First-principles data

Calculations on the Ba$_{2}$Sr$_{2}$Ca$_{3}$ (0 0 1) surface [P-1] (film thickness 17.4 Å) with r2SCAN+SOC yield a DOS near E$_{F}$ (about ±0.2 eV) of 1.411 states/eV per atom. Calculations on a thin (100)-oriented layer of HfVGa (~9 Å thick, indexed on the ordered crystal's axes, outermost Ga replaced by In) with r2SCAN meta-GGA yield a DOS near E$_{F}$ (about ±0.2 eV) of 0.967 states/eV per atom. With DFT (PBEsol), we obtain for the Mg$_{2}$IrAl$_{3}$ (10-10) surface [P6$_{3}$/mmc] (film thickness 13.6 Å) a DOS near E$_{F}$ (about ±0.2 eV) of 0.405 states/eV per atom. Calculations on ScZr2Zn5 [I4/mmm] with r2SCAN meta-GGA yield a DOS near E$_{F}$ (about ±0.2 eV) of 0.459 states/eV per atom. Calculations on the TaRu$_{5}$Si$_{4}$ (1 1 0) surface [P4/mmm] (film thickness 6.2 Å) with HISS yield a DOS near E$_{F}$ (about ±0.2 eV) of 0.301 states/eV per atom. Calculations on the (10-10) surface of Ta2W9Mo [P-3m1] (7.8 Å film) with r2SCAN+D3(BJ)-ATM yield a DOS near E$_{F}$ (about ±0.2 eV) of 0.712 states/eV per atom. With DFT (PBEsol), we obtain for Ti4Nb3 [I4/mmm] a DOS near E$_{F}$ (about ±0.2 eV) of 1.765 states/eV per atom. Calculations on the (100) surface of BaAu2BiSb [P4/nmm] (9.9 Å film) with r2SCAN+rVV10 yield a DOS near E$_{F}$ (about ±0.2 eV) of 0.342 states/eV per atom. Calculations on Rh$_{2}$CuAl$_{3}$ [P4/mmm] with DFT (PBEsol) yield a DOS near E$_{F}$ (about ±0.2 eV) of 0.232 states/eV per atom, a modulus of rigidity (Hill average) of 95.46 GPa, an E$_{Hill}$ of 243.5 GPa, a stiffness matrix element C11 of 291.5 GPa, a stiffness matrix element C12 of 128.1 GPa and a stiffness matrix element C13 of 135.2 GPa. With SOGGA, we obtain for the CoNiCu$_{3}$ (11-20) surface [R3m] (film thickness 3.7 Å) a DOS near E$_{F}$ (about ±0.2 eV) of 0.988 states/eV per atom, a spin polarization ratio near the Fermi energy of -60.35 % and a largest local spin magnetic moment μ$_{spin}$ of 1.923 μB. With r2SCAN+SOC, we obtain for the TaIr (1 0 0) surface [Pmma] (film thickness 6.9 Å) a DOS near E$_{F}$ (about ±0.2 eV) of 1.124 states/eV per atom. Calculations on the Ta$_{5}$Mo$_{4}$ (1 0 1) surface [I4/mmm] (film thickness 12.1 Å) with r2SCAN+SOC yield a DOS near E$_{F}$ (about ±0.2 eV) of 0.804 states/eV per atom. With DFT (PBEsol), we obtain for the (11-20) surface of CrWCN [P3m1] (8.4 Å film) a DOS near E$_{F}$ (about ±0.2 eV) of 0.395 states/eV per atom. With DFT (PBEsol), we obtain for the Y$_{2}$Sc$_{4}$Sn$_{3}$O$_{2}$ (1 0 1) surface [I4/mmm] (film thickness 4.3 Å) a DOS near E$_{F}$ (about ±0.2 eV) of 1.010 states/eV per atom. Calculations on the (110) surface of Pd4AgO8 [C2/m] (10.4 Å film) with DFT (PBEsol) yield a DOS near E$_{F}$ (about ±0.2 eV) of 0.631 states/eV per atom. With r2SCAN meta-GGA, we obtain for the Sc$_{5}$MoN$_{6}$ (0 1 0) surface [C2/m] (film thickness 14.0 Å) a DOS near E$_{F}$ (about ±0.2 eV) of 0.442 states/eV per atom. With r2SCAN meta-GGA, we obtain for the Ca$_{4}$Pd$_{2}$N (1 0 0) surface [I4/mmm] (film thickness 7.0 Å) (remark: doubtful: the k-mesh, or the interpolation on it, may be too coarse) a DOS near E$_{F}$ (about ±0.2 eV) of 0.356 states/eV per atom. With DFT (PBEsol), we obtain for the Zr$_{2}$NbBi (1 1 0) surface [P4/mmm] (film thickness 10.4 Å) a DOS near E$_{F}$ (about ±0.2 eV) of 0.845 states/eV per atom. Calculations on an isolated sheet of VS$_{2}$ [Cmce] (1L nanosheet) with rev-vdW-DF2 yield a DOS near E$_{F}$ (about ±0.2 eV) of 0.500 states/eV per atom, a spin polarization ratio near the Fermi energy of -25.03 % and a largest local spin magnetic moment μ$_{spin}$ of 0.794 μB. With HSE06 hybrid DFT, we obtain for a thin (100)-oriented layer of Fe$_{4}$Pt$_{2}$Pd$_{2}$Ni (~11 Å thick, indexed on the ordered crystal's axes, outermost Pd replaced by Co) a DOS near E$_{F}$ (about ±0.2 eV) of 0.331 states/eV per atom, a spin polarization ratio near the Fermi energy of -44.98 % and a largest local spin magnetic moment μ$_{spin}$ of 3.499 μB. Calculations on MgLaPd2Zn [I-4m2] with r2SCAN+SOC yield a DOS near E$_{F}$ (about ±0.2 eV) of 0.467 states/eV per atom. Calculations on the Mn$_{2}$Au$_{3}$Al (1 1 0) surface [P4mm] (film thickness 9.5 Å) with MS-PBEl yield a DOS near E$_{F}$ (about ±0.2 eV) of 0.370 states/eV per atom, a spin polarization ratio near the Fermi energy of -13.40 % and a largest local spin magnetic moment μ$_{spin}$ of 4.232 μB. With MS-PBEl, we obtain for the ZrNbSi (0 1 0) surface [Pnma] (film thickness 5.4 Å) a DOS near E$_{F}$ (about ±0.2 eV) of 0.857 states/eV per atom. With DFT (PBEsol), we obtain for the Ti$_{3}$Ga (1 1 1) surface [Pm-3m] (film thickness 6.9 Å) a DOS near E$_{F}$ (about ±0.2 eV) of 1.989 states/eV per atom. With HSE06 hybrid DFT, we obtain for the HfZrTi$_{2}$N$_{4}$ (1 1 0) surface [P4mm] (film thickness 11.0 Å) a DOS near E$_{F}$ (about ±0.2 eV) of 0.283 states/eV per atom. With HISS, we obtain for the CrAu$_{8}$Ag$_{2}$ (0 0 1) surface [P-1] (film thickness 7.6 Å) (remark: not the ground state) a DOS near E$_{F}$ (about ±0.2 eV) of 0.237 states/eV per atom, a spin polarization ratio near the Fermi energy of -11.84 % and a largest local spin magnetic moment μ$_{spin}$ of 4.223 μB. Calculations on the Ti$_{2}$NiAs (0 1 0) surface [P2$_{1}$/m] (film thickness 3.6 Å) with DFT-LDA yield a DOS near E$_{F}$ (about ±0.2 eV) of 1.474 states/eV per atom. Calculations on the CrMoCN (11-20) surface [P3m1] (film thickness 5.6 Å) with DFT-LDA yield a DOS near E$_{F}$ (about ±0.2 eV) of 0.649 states/eV per atom. With DFT-LDA, we obtain for the (110) surface of Mg4Pt5Al [P4/mmm] (8.3 Å film) a DOS near E$_{F}$ (about ±0.2 eV) of 0.379 states/eV per atom. With r2SCAN meta-GGA, we obtain for YRhPO [P4/nmm] a DOS near E$_{F}$ (about ±0.2 eV) of 0.485 states/eV per atom. With r2SCAN meta-GGA, we obtain for the SrCaSi$_{4}$ (11-20) surface [P-3m1] (film thickness 7.8 Å) a DOS near E$_{F}$ (about ±0.2 eV) of 0.327 states/eV per atom. With HSEsol, we obtain for the Ti$_{3}$Co$_{2}$Au$_{3}$ (10-10) surface [P-62m] (film thickness 17.6 Å) a DOS near E$_{F}$ (about ±0.2 eV) of 0.524 states/eV per atom.